BaSr₂Cr₆O₁₂ (P6̄) by r2SCAN -> net magnetic moment 0.86 μB/atom
InSn₂NbO₆ (P4/mmm) by SevenNet-0 (machine-learned potential) (remark: without LO-TO splitting) -> highest zone-center phonon frequency 710 cm-1